DFT results

| crystal | symmetry | case | method | remark | result |
|---|---|---|---|---|---|
| monoclinic hafnia | No. 14 | N–Li complex (N<sub>O</sub>–Li<sub>i</sub>), charge +1, spin 1/2, on the O site with 3 Hf at a mean 2.08 Å, about C1 symmetry, nucleus: Hf with 6 O at 2.05 to 2.24 Å and 1 N at 2.14 Å, 2.14 Å from the atom with the most spin | DFT-HSE06 | this charge is never the stable one | atomic spin population (Voronoi partitioning) 0.004 electrons; d contribution to the site's PAW-sphere spin magnetisation -0.001 electrons |
| 4H-silicon carbide | No. 186 | defect pair of a Cl dopant on a C site and a vanadium dopant on a Si site, 4H polytype, charge +3, spin 1/2, on the quasi-cubic site of C and the quasi-cubic site of Si, about Cs symmetry, nucleus: Si with 4 C at 1.85 to 1.94 Å and 1 V at 2.62 Å, 2.62 Å from the atom with the most spin, mean of 2 alike | r2SCAN on HSE06 geometries | - | atomic spin population (Voronoi partitioning) 0.014 electrons |